First-principles data

Calculations on β-Ga2O3:Ce (C2/m) with [Ce] = 1.6×10²¹ cm⁻³ (4.17% of the Ga sites) (ordered array of neutral impurities, 6 nearest-neighbor O, pure host's r2SCAN lattice, local symmetry C_s, spin-orbit coupling neglected) with LAK on r2SCAN geometries (remark: the same calculation in HSE06 missed its lab check; dopant states pin the Fermi level, so the carrier count is an estimate) yield an E_F relative to the VB edge of 3.782 eV and an upward shift of the absorption onset energy of 0.540 eV.

Calculations on InGaZnO4 (R3m) with Ce on 25% of the In sites (3.1×10²¹ cm⁻³) (crystal with Ga and Zn in separate layers, periodic array of neutral dopants, at the undoped r2SCAN lattice, no spin-orbit coupling) with LAK on r2SCAN geometries (remark: the same calculation in HSE06 missed its lab check; dopant states pin the Fermi level, so the carrier count is an estimate) yield an E_F relative to the VB edge of 2.898 eV and an upward shift of the absorption onset energy of 0.920 eV.

With DFT-r2SCAN, we obtain for 4H-SiC:N (P63mc, 1.56% of C sites, [N] = 7.6×10²⁰ cm⁻³) (neutral impurity under periodic boundary conditions, cubic-like (k) site surrounded by 4 Si, site-symmetry group 3m, cell held at the undoped r2SCAN lattice, without spin-orbit coupling) (remark: the same calculation in HSE06 missed its lab check; another form is close in energy, and other methods may prefer it; the Fermi level is uncertain) an E_F relative to the VB edge of 2.838 eV.

With TASK on r2SCAN geometries, we obtain for ZnO (P63mc) with Hf on 1.39% of the Zn sites (5.9×10²⁰ cm⁻³) (periodic array of neutral dopants, at the undoped r2SCAN lattice, no spin-orbit coupling) (remark: the same calculation in HSE06 missed its lab check) an E_F relative to the VB edge of 3.139 eV, an upward shift of the absorption onset energy of 1.214 eV, an electron effective mass from the plasma frequency of 0.462 mₑ and a bare plasma frequency ω_p of 1.87 eV.

Calculations on F-doped InGaZnO4 (R3m, 6.25% of O sites substituted, 3.1×10²¹ cm⁻³) (crystal with Ga and Zn in separate layers, periodic array of neutral dopants, site beside 1 Ga and 3 Zn, at the undoped r2SCAN lattice, site symmetry 3m, no spin-orbit coupling) with DFT-r2SCAN (remark: the same calculation in HSE06 missed its lab check; another form is close in energy, and other methods may prefer it) yield an E_F relative to the VB edge of 3.806 eV, an upward shift of the absorption onset energy of 2.062 eV, an electron effective mass from the plasma frequency of 0.657 mₑ and a bare plasma frequency ω_p of 2.54 eV.

Calculations on crystalline InGaZnO4 (R3m) containing 4.9×10²⁰ cm⁻³ of substitutional Ti on 4% of the Ga positions (periodically doped crystal, Ga and Zn segregated by layer, neutral dopants, cell held at the pristine r2SCAN size and shape, no spin-orbit interaction) with LAK on r2SCAN geometries (remark: the same calculation in HSE06 missed its lab check) yield an E_F relative to the VB edge of 2.773 eV, an upward shift of the absorption onset energy of 0.797 eV, an electron effective mass from the plasma frequency of 0.366 mₑ and a bare plasma frequency ω_p of 1.36 eV.

With LAK on r2SCAN geometries, we obtain for ZnO (P63mc) at a doping level of 1.2×10²¹ cm⁻³ (2.78% substitution of Zn by In) (regularly spaced neutral dopants, constrained to the pristine r2SCAN cell, no SO coupling) (remark: the same calculation in HSE06 missed its lab check) an E_F relative to the VB edge of 2.493 eV, an upward shift of the absorption onset energy of 1.167 eV, an electron effective mass from the plasma frequency of 0.478 mₑ and a bare plasma frequency ω_p of 1.84 eV.

With LAK on r2SCAN geometries, we obtain for SnO2 (P42/mnm) with Cl on 1.56% of the O sites (8.6×10²⁰ cm⁻³) (periodic array of neutral dopants, at the undoped r2SCAN lattice, site symmetry mm2, no spin-orbit coupling) (remark: the same calculation in HSE06 missed its lab check; another form is close in energy, and other methods may prefer it) an E_F relative to the VB edge of 3.258 eV, an upward shift of the absorption onset energy of 1.230 eV, an electron effective mass from the plasma frequency of 0.387 mₑ and a bare plasma frequency ω_p of 1.75 eV.

With TASK on r2SCAN geometries, we obtain for Ge-doped In2O3 (Ia-3, 9.5×10²⁰ cm⁻³, 3.12% of In sites substituted) (neutral impurity under periodic boundary conditions, site surrounded by 6 O, site-symmetry group -3, cell held at the undoped r2SCAN lattice, without spin-orbit coupling) (remark: the same calculation in HSE06 missed its lab check; another form is close in energy, and other methods may prefer it) an E_F relative to the VB edge of 3.641 eV, an upward shift of the absorption onset energy of 0.986 eV, an electron effective mass from the plasma frequency of 0.398 mₑ and a bare plasma frequency ω_p of 1.82 eV.

With HSE06 on r2SCAN geometries, we obtain for 1.0×10²¹ cm⁻³ As-doped SiC (polytype 4H, P63mc, Si-site dopant fraction 2.08%) (neutral impurity under periodic boundary conditions, cubic-like (k) site surrounded by 4 C, site-symmetry group 3m, cell held at the undoped r2SCAN lattice, without spin-orbit coupling) (remark: this method missed its lab check; another form is close in energy, and other methods may prefer it) an E_F relative to the VB edge of 3.412 eV, an electron effective mass from the plasma frequency of 0.429 mₑ and a bare plasma frequency ω_p of 1.80 eV.

Calculations on tin-doped InAs (F-43m) with a dopant concentration of 6.6×10²⁰ atoms/cm³ (3.7% of the indium replaced) (periodically arranged neutral impurities, cell dimensions from r2SCAN+rVV10 for the undoped crystal, no spin-orbit interaction) with TASK on r2SCAN geometries (remark: the same calculation in HSE06 missed its lab check; the band is ill-defined at some k-points; the Fermi level is uncertain; the sampled k-points may miss some valleys) yield an E_F relative to the VB edge of 1.887 eV and an upward shift of the absorption onset energy of 1.351 eV.

Calculations on β-Ga2O3 (C2/m) with Cl on 5.56% of the O sites (3.2×10²¹ cm⁻³) (periodic array of neutral dopants, site beside 3 Ga (1 of them tetrahedral), at the undoped r2SCAN lattice, no spin-orbit coupling) with LAK on r2SCAN geometries (remark: the same calculation in HSE06 missed its lab check) yield an E_F relative to the VB edge of 5.034 eV, an upward shift of the absorption onset energy of 1.801 eV, an electron effective mass from the plasma frequency of 0.627 mₑ and a bare plasma frequency ω_p of 2.64 eV.